Simulation summary

optB88-vdW//rev-vdW-DF2 gives CH₃CH₂I(ads) → CH₂CH₂I(ads) + H(ads) on Ru(0001) at a F precoverage of 11.8 nm⁻² (surface cell area 1.02 nm²) (remark: not checked against measurements) an energy change of the surface reaction, each species adsorbed on its own of 1.83 eV.
r²SCAN on r²SCAN+rVV10 geometries predicts that a C atom (in CH3; bonded to 3 H, and to Si of the surface) of reacted Pt(MeCp)Me3 (split into C8H13Pt (on Ge and Si) and CH3 (on Si)) on p(2×2) asymmetric-dimer phase of clean Si₀.₅Ge₀.₅(100) (areal coverage of 0.82 per square nanometer) (remark: one random arrangement of the alloy; other products may be lower) has a Bader charge on C in the ground state of -0.71 e, an atoms-in-molecules (AIM) charge on C with the core vacancy present and its charge counted of -1.38 e and a number of electrons gained by the adsorbate on core-hole formation from Bader analysis, which overestimates the charge transfer of 0.28.
CCSD(T)//ωB97X-D3(BJ) predicts that the gas-phase dissociative electron attachment e⁻ + TaCl4(NHMe) → TaCl4⁻ + NHMe (remark: not checked against measurements; a ground state's spin is unsure) has a minimum energy thermochemically required for the reaction at 0 K of 1.71 eV.
B3LYP-D4/C-PCM with no outer waters gives the aqueous species Ga(C₆H₁₂NO₄)(H₂O)₂²⁺ (octahedral, singlet, ligand bound by 2 alcohol OH, 1 amine N and 1 carboxyl O, protonated at coordinated alcohol O ×2; ligand, in any protonation state: bicinate) a r(Ga–O_carboxyl) of 1.927 angstrom, a Ga–OH_alcohol distance to the ligand of 2.041 angstrom, a length of the bond between Ga and the amine N of the ligand of 2.080 angstrom, a d_min(Ga–OH2) of 1.977 angstrom and a length of the longest gallium–water bond of 2.021 angstrom.
HSE06 on r²SCAN geometries predicts that a Ga atom (bonded to 4 O; 3.98 Å from the defect) at an O vacancy (charge 0; the missing O was bonded to 2 Ga and 1 Zn; nearest metals Ga at 1.5 Å, Ga at 1.6 Å, Zn at 2.2 Å, Zn at 3.6 Å and Zn at 3.6 Å) in non-crystalline In–Ga–Zn oxide with [In]:[Ga]:[Zn] = 1:4:1 (remark: such values missed their lab check; a learned potential made the glass) has a ⁷¹Ga quadrupolar coupling constant C_Q of -27.4 MHz.
r²SCAN predicts that Ti on Si's site next to interstitial N in 4H-SiC in P63mc (4H polytype, charge 0, Cs symmetry, atom: the defect's N, with 1 C, 1 Si and 1 Ti as neighbours) has an Einstein frequency along the stiffest axis (all other atoms fixed) of 1144 cm-1, an Einstein wavenumber along the intermediate principal axis (all other atoms fixed) of 655 cm-1 and a single-atom vibrational frequency in the softest direction with all other atoms frozen of 340 cm-1.
harmonic transition-state theory on RPBE//rev-vdW-DF2 gives the reaction Sc(Me-amd)Cp2* → Sc(CH3NC(CH3)NCH2)Cp2* + H* on Al/Sc-terminated Al3Sc(111) precovered with 6.9 CH3 per nm² (2.03 nm² cell, Me-amd: N,N'-dimethylacetamidinate) (remark: may be too fast, as any rise to the separated fragments isn't counted; the reactant is unbound in this method, so this means little) a decadic logarithm of the forward rate coefficient in s⁻¹ at 200 °C of -9.6, a decadic logarithm of the forward rate coefficient in s⁻¹ at 300 °C of -5.8 and a decadic logarithm of the forward rate coefficient in s⁻¹ at 400 °C of -3.1.
GGA-PBEsol gives the band of the antisymmetric deformation of CH3 bonded to Mo and Si (mixed with the umbrella of CH3 bonded to Mo and Si; the lower in wavenumber of 2 such; one mode per cell) at the reacting site after the step SiMe3(NMe2) → SiMe3* + NMe2* on clean (110) surface of molybdenum (cell area 1.1 nm²) (remark: such values missed their lab check in r2SCAN+rVV10; the product may have lower forms) a harmonic frequency of 1226 cm-1.
DD-PBE0 on HSE06 geometries predicts that N on Si's site next to Se on Si's site in diamond cubic Si in Fd-3m (charge 0, spin 1/2, about C3v symmetry, nucleus: Si with 4 Si at 2.36 Å, 4.45 Å from the atom with the most spin, mean of 3 alike) (remark: the cell is far too small for this state; sensitive to the k-mesh; the isotropic part lacks core polarization) has an isotropic part of the ²⁹Si hyperfine tensor of -14.5 MHz and an anisotropic ²⁹Si hyperfine constant b (A∥ = a + 2b) of 0.04 MHz.
rev-vdW-DF2 gives CH₂CHCH₂ on Si-terminated NiSi₂(111) with 5.2 preadsorbed CH₃ per nm² (surface cell area 1.15 nm²) a d(C_ads–Si_surf), shortest of 1.94 angstrom, a d_max(C-H) within the adsorbate of 1.10 angstrom and a r_max(C–C), adsorbate-internal bonds of 1.48 angstrom.
GGA-PBEsol predicts that the band of the Hf-Cl stretch of Cl bonded to Hf (one mode per cell) at the reacting site before the step O-HfCl3* + H2O → O-HfCl2(OH)* + HCl (earlier: HfCl4 binds at O-H and loses Cl as HCl) on hydroxylated m-ZrO₂(1̄11) with 4.5 bridging OH/nm² (cell area 1.3 nm²) (remark: not checked against measurements; less sure, as it couples to atoms that were held) has an absolute IR intensity A per cell (E-field perpendicular to the surface) of 8.5 km/mol.
r²SCAN gives N on O's site in HfZrO4 in Pc (on the O site with 2 Hf + 2 Zr neighbours at a mean 2.19 Å, and after taking an electron on the O site with 2 Hf + 2 Zr neighbours at a mean 2.19 Å, net spin 0 μB at charge +5 and 1 μB at charge +4, in a metastable form at charge +4) (remark: it has rearranged away from the named sites; one charge is never the lowest (negative U); an unsure charge correction; one vibration describes it poorly; a lower structure may be missing; from an extrapolated curve; such values missed their lab check) a Huang–Rhys factor in charge state +5, starting from the geometry of charge state +4 of 19 and a Huang–Rhys factor in charge state +4, starting from the geometry of charge state +5 of 120.
r²SCAN predicts that an In atom (bonded to 5 O; 3.53 Å from the defect) at an O vacancy (charge +2; the missing O was bonded to 1 In and 2 Ga; nearest metals Ga at 1.7 Å, In at 2.4 Å, Ga at 2.9 Å, Ga at 3.0 Å and In at 3.4 Å) in non-crystalline In–Ga–Zn oxide with [In]:[Ga]:[Zn] = 3:2:1 (remark: not checked against measurements; a learned potential made the glass; includes a lasting rearrangement of the glass; without the cell's charged background, about 0.2 eV higher per unit of positive charge; with the core hole its sign may differ) has a ΔE_B(In 1s, initial state) with respect to the pristine-film In average of 0.24 eV and a ΔE_B(In 1s, initial state) with respect to the same site in the defect-free cell of 0.01 eV.
harmonic transition-state theory on optB88-vdW//rev-vdW-DF2 gives AlH(CH₃)₂Cl* → AlH(CH₃)₂* + Cl* on Al/Cu-terminated θ-CuAl₂(101) (remark: the same calculation in rev-vdW-DF2 missed its lab check on barriers; a bond is so stretched that an adsorbate may be little more than its pieces) a decadic logarithm of the forward rate coefficient in s⁻¹ at 200 °C of 9.8, a decadic logarithm of the forward rate coefficient in s⁻¹ at 300 °C of 10.3 and a decadic logarithm of the forward rate coefficient in s⁻¹ at 400 °C of 10.7.
HSE06 on r²SCAN geometries predicts that a Zn atom (bonded to 4 O; 3.56 Å from the defect) at an O vacancy holding one H (charge -1; as H on metal; the missing O was bonded to 1 In and 3 Zn; nearest metals Zn at 1.6 Å, Zn at 1.9 Å, In at 2.1 Å, Zn at 2.5 Å and Zn at 3.1 Å) in amorphous In-Zn oxide (In:Zn = 1:5) (remark: such values missed their lab check; a learned potential made the glass; it may ionize in a larger cell; metals trap two of the electrons, and in HSE06 such forms are almost never as stable as charge +1) has an electric quadrupole interaction constant C_Q(⁶⁷Zn) of 16.1 MHz.
r²SCAN+rVV10 with PBEsol's Born charges and ε∞ gives rock-salt SrO with 8 Ba for Sr in 16 formula units (one quasi-random cell, stress-free, space group P1, pseudocubic axes a ≤ b ≤ c, single domain at 0 K and fixed strain) (remark: this method missed its lab check) a mean static dielectric constant ε_0 of 37.8, an a-axis static dielectric constant of 42.0, a zero-frequency dielectric constant for E ∥ b of 35.7 and a static dielectric tensor component ε_cc of 35.9.